First-principles data

Calculations on neutral Si–O bond hydrolysis in Si(GeH3)3–OH (SiGe cluster model) in water (neat H₂O, associative path, 3 added explicit H₂O) with ωB97M-V/C-PCM//B3LYP-D4 (remark: this method missed its lab check) yield a Gibbs free energy barrier at 25 °C (largest rise from the reactants or any preceding minimum) of 87.8 kJ mol⁻¹ and a log10 of the per-bond transition state theory rate in s⁻¹ at 25 °C in pure H2O of -2.6.
With TASK on r2SCAN geometries, we obtain for W-substituted R3m InGaZnO4 (Ga-site fraction 4%, dopant density 4.9×10²⁰ cm⁻³) (layered crystal, Ga and Zn never sharing a layer, neutral dopant supercell, cell not relaxed after doping (undoped r2SCAN lattice), 3m site, no spin-orbit) (remark: not checked against measurements; another form is close in energy, and other methods may prefer it) a rigid-band Fermi level above the CBM of the pristine host at the same electron density of 0.714 eV and a rigid-band density of states at the Fermi level of the undoped host at the same electron concentration of 1.2e+21 per eV per cm³.
Calculations on an O atom (bonded to 2 Ga and 1 Zn; 3.58 Å from the defect) at interstitial H (charge -1; as a hydroxyl; nearest metals Ga at 2.3 Å, Ga at 2.5 Å, Ga at 2.6 Å, Zn at 2.7 Å and Ga at 2.9 Å) in Ga-Zn-O in the amorphous phase (Ga:Zn at. ratio 5:1) with r2SCAN (remark: not checked against measurements; a learned potential made the glass; metals trap two of the electrons; without the cell's charged background, about 0.2 eV higher per unit of positive charge; with the core hole its sign may differ) yield a ΔEB(O 1s, initial state) with respect to the pristine-film O average of -0.30 eV and a defect-induced initial-state shift in the O 1s binding energy of the same atom of -0.34 eV.
Calculations on an O atom (in O2Ru; bonded to Ru, and to Si of the surface) of reacted RuO4 (split into ORu (on Si) and 3 × O (on Si)) on Si(100)-(2×1) with one NH2 and one H coadsorbed on each dimer in a non-alternating arrangement along the row (surface concentration Γ = 0.85 nm⁻²) with HSE06 ΔSCF on r2SCAN+rVV10 geometries (remark: not checked against measurements; other products may be lower) yield an O 1s core-level shift (CLS) from the line of O bound to Ru in gas-phase RuO4 of -5.80 eV.
With r2SCAN, we obtain for an O atom (bonded to 3 In and 1 Ga; 3.57 Å from the defect) at an O vacancy (charge +2; the missing O was bonded to 3 In; nearest metals In at 1.8 Å, In at 2.1 Å, In at 2.5 Å, In at 3.3 Å and Ga at 3.3 Å) in amorphous In-Ga oxide (In:Ga = 2:1) (remark: such values missed their lab check; a learned potential made the glass; includes a lasting rearrangement of the glass) a ¹⁷O quadrupolar coupling constant C_Q of 1.05 MHz and a ηQ of 0.11.
Calculations on an O atom (bonded to 2 In and 2 Zn; 2.66 Å from the defect) at interstitial H (charge -1; as H on metal; nearest metals Zn at 1.8 Å, In at 2.0 Å, In at 2.1 Å, Zn at 2.9 Å and Zn at 2.9 Å) in In-Zn-O in the amorphous phase (In:Zn at. ratio 1:2) with LAK on r2SCAN geometries (remark: such values missed their lab check; a learned potential made the glass; usually not the lowest form at this charge; includes a lasting rearrangement of the glass) yield a ¹⁷O quadrupolar coupling constant C_Q of 2.35 MHz.
With r2SCAN with HSE06 band edges + a hydrogenic model with r2SCAN's band mass, we obtain for selenium-site chlorine in ordered ZnSe0.25S0.75 in P-43m (atomically ordered alloy) (remark: the host's gap may be too narrow; this method missed its lab check) an E(0/+) - E_VBM of 3.00 eV and an E_CBM - E(0/+) of 0.03 eV.
With HSE06, we obtain for oxygen-site nitrogen in bixbyite Y2O3 (total magnetic moment 0 μB for q = +1 and 1 μB for q = 0) (remark: one charge is never the lowest (negative U); the spin is unsure) an E(0/+) - E_VBM of 1.49 eV and an E_CBM - E(0/+) of 4.17 eV.
Calculations on germanium-site aluminum in hexagonal GeO2 (charge +1, spin 1, about C2 symmetry, nucleus: O with 1 Al at 1.68 Å and 1 Ge at 1.72 Å, 2.72 Å from the atom with the most spin, mean of 2 alike) with r2SCAN on HSE06 geometries yield a quadrupolar coupling constant χ of oxygen-17 of -4.77 MHz and an integrated spin magnetization in the atom's Voronoi volume of 0.127 electrons.
With RPBE on r2SCAN geometries, we obtain for vacancy-mediated migration of iridium in Ta2N in P-31m (substitutional on the Ta site, paired with V_Ta) (remark: not checked against measurements) a vacancy–solute binding energy, positive for attraction of 0.30 eV.
Calculations on the elementary step SiH3N(CH3)2* → N(CH3)2* + SiH3* over Ni/Si-terminated NiSi(111) at an iPr-dad precoverage of 0.6 per nm² (1.54 nm² cell, iPr-dad: 1,4-diisopropyl-1,4-diazabutadiene) with harmonic transition-state theory on r2SCAN+rVV10//rev-vdW-DF2 (remark: the same calculation in rev-vdW-DF2 missed its lab check on clean surfaces' barriers; an adsorbed state may be short-lived; may be too fast, as any rise to the separated fragments isn't counted) yield a decadic logarithm of the forward rate coefficient in s⁻¹ at 200 °C of 12.8, a decadic logarithm of the forward rate coefficient in s⁻¹ at 300 °C of 12.8 and a decadic logarithm of the forward rate coefficient in s⁻¹ at 400 °C of 12.8.
Calculations on manganese at an interstitial site in TiSi2 in Cmcm with r2SCAN (remark: not checked against measurements) yield a solution energy of Mn relative to bulk Mn of 0.99 eV.
Calculations on MoTe2 (2H polytype, P63/mmc) containing 2.6×10²⁰ Ta atoms per cm³ on 2% of its Mo lattice sites (layered crystal in bulk form, neutral dopant superlattice, r2SCAN+rVV10 cell parameters of the undoped host, SOC excluded) with r2SCAN on r2SCAN+rVV10 geometries (remark: the same calculation in HSE06 missed its lab check) yield a calculated energy gap change due to doping, between the band edges of host character of -0.015 eV.
With ωB97M-V/SMD//B3LYP-D4 with 12 explicit outer waters, we obtain for aqueous-phase [TiCl2(OH)2(H2O)2]− (octahedral coordination, spin doublet) a total IAO charge of the explicit outer hydration shell of -0.15 e.
With r2SCAN, we obtain for an O atom (bonded to 1 In and 2 Ga; 2.98 Å from the defect) at interstitial H (charge +1; as a hydroxyl; nearest metals Ga at 2.4 Å, Ga at 2.5 Å, In at 2.6 Å, Ga at 2.9 Å and In at 3.3 Å) in In-Ga-O in the amorphous phase (In:Ga at. ratio 1:2) (remark: not checked against measurements; a learned potential made the glass; includes a lasting rearrangement of the glass; without the cell's charged background, about 0.2 eV higher per unit of positive charge; with the core hole its sign may differ) a ΔEB(O 1s, initial state) with respect to the pristine-film O average of 0.34 eV and a defect-induced initial-state shift in the O 1s binding energy of the same atom of -0.26 eV.
Calculations on gaseous Mo(CO)(PF3) (name: carbonyl(trifluorophosphine)molybdenum) with G0W0@ωB97X-D3(BJ)//ωB97X-D3(BJ) (remark: not checked against measurements; a ground state's spin is unsure) yield a binding energy of occupied level 13, counted from the highest, with levels of like energy grouped of 15.4 eV, a binding energy of occupied level 14, counted from the highest, with levels of like energy grouped of 16.5 eV, a binding energy of occupied level 15, counted from the highest, with levels of like energy grouped of 17.6 eV, a binding energy of occupied level 16, counted from the highest, with levels of like energy grouped of 18.3 eV, a binding energy of occupied level 17, counted from the highest, with levels of like energy grouped of 21.7 eV and a binding energy of occupied level 18, counted from the highest, with levels of like energy grouped of 33.3 eV.
With PBEsol (partly with r2SCAN force constants) + T-matrix and Boltzmann transport, we obtain for germanium-site gold in zinc blende Ge0.5Si0.5 (ordered model, q = +1, n_def = 1×10²⁰ cm⁻³, without phonon-carrier scattering) (remark: the same calculation in r2SCAN missed its lab check on dopants that give free carriers; rough, as its electronic state depends on the k-points; the real, disordered material conducts heat much less well; the force constants are rough) an average rate of phonon scattering by defects at 0.5 THz of 0.96 ns⁻¹, an average rate of phonon scattering by defects at 1 THz of 84 ns⁻¹, an average rate of phonon scattering by defects at 1.5 THz of 140 ns⁻¹, an average rate of phonon scattering by defects at 2 THz of 200 ns⁻¹, an average rate of phonon scattering by defects at 3 THz of 110 ns⁻¹ and an average rate of phonon scattering by defects at 4 THz of 83 ns⁻¹.
With HSE06-D3(BJ)//r2SCAN+rVV10, we obtain for the etch step (*O)3SiF + HF(g) + H2O(g) → (*O)2SiF2 + *OH + H2O(g) (HF breaking the Si-O back bond, with H2O as the proton's relay; once the site has reacted with 1 HF) on bare (0001) surface of α-quartz SiO2, capped by siloxane (Si–O–Si) bridges (cell area 1.44 nm²) (remark: not checked against measurements; a better way to the gas may need less) an energy required to desorb the volatile reaction product of 0.48 eV.
Calculations on the (100) face of ZnTe in F-43m (slab thickness 18.3 Å, stepped cleavage surface, lateral cell dimensions 6.12 × 6.12 Å, Te at depth 0.10 Å from the uppermost atom) with r2SCAN (remark: the clean faces are a reconstruction, which may need heat to form; may depend on the slab's thickness) yield a Bader effective charge Q of -0.51 e and a minimum Te-Zn distance of 2.438 Å.
Calculations on the recoil ejection of HfCl from the surface of amorphous HfO2 with 6.7 OH per nm², then modified (OH replaced by Cl: 5.0 per nm²) (kick along the outward normal to the group HfCl as a whole, which has 3 Hf-O and 2 Hf-Cl bonds to the surface and whose Hf lies 2.36 Å below the highest atom, 1.19 nm² cell at 0 K, one trajectory after a recoil of 13.25 eV, the departing fragment being the kicked atoms with any ligands that hung on them, less any that have broken away) with r2SCAN molecular dynamics (remark: may be off, as the trajectory didn't conserve energy well; a learned potential made the glass) yield a F_max, restoring force on the departing fragment of 7.22 eV/Å and a height gained by the departing fragment at the maximum pull-back force of 1.04 Å.
With HSE06 on r2SCAN geometries, we obtain for an O vacancy with one H 3.6 Å away (charge 0; as H on metal; the missing O was bonded to 1 In, 2 Ga and 1 Zn; the metals nearest to the vacant site are Ga at 1.8 Å, Zn at 2.7 Å, Ga at 3.0 Å, Ga at 3.4 Å and Ga at 3.7 Å) in amorphous InGaZnO4 of low density (4.75 g/cm³) (remark: not checked against measurements; a learned potential made the glass; this form is never the stable one in HSE06) a second-moment width √M2 of the full In, Ga and H ESR hyperfine envelope of 176.3 mT, a standard deviation σ of the entire In, Ga and H hyperfine pattern in ESR after removing the nucleus with the largest contribution of 2.9 mT and a spin participation ratio (as a fraction of a cell of about 170 atoms) of 0.015.
With PBEsol on HSE06 geometries, we obtain for Ca on Ga's site next to Li on Ga's site in β-Ga2O3 in C2/m (charge 0, spin 1/2, on the Ga site with 4 O at a mean 1.84 Å and the Ga site with 6 O at a mean 2.00 Å, about C1 symmetry, nucleus: Ca with 6 O at 2.15 to 2.44 Å, part of the defect, 2.43 Å from the atom with the most spin) a CQ(⁴³Ca) of -5.32 MHz and an integrated spin magnetization in the atom's Voronoi volume of 0.001 electrons.
Calculations on TaBr5 on Si-terminated TaSi2(10-12) with a preadsorbed N(CH3)2 density of 3.9 × 10¹⁴ cm⁻² (supercell area of 1.53 nm²) with rev-vdW-DF2 (remark: this method missed its lab check on clean surfaces; it may split as it lands) yield an Ead (negative = bound) of -0.71 eV.
Calculations on the complex formed by aluminum-site zirconium and a nitrogen monovacancy in 2H-AlN (charge 0, spin 1, about Cs symmetry, nucleus: Al with 4 N at 1.87 to 1.90 Å, 5.31 Å from the atom with the most spin, mean of 2 alike) with PBEsol on HSE06 geometries (remark: rough, as it's sensitive to the k-mesh; the isotropic part lacks core polarization) yield an a_iso(²⁷Al) of 6.46 MHz and a b(²⁷Al) = (A∥ − A_iso)/2 of 0.91 MHz.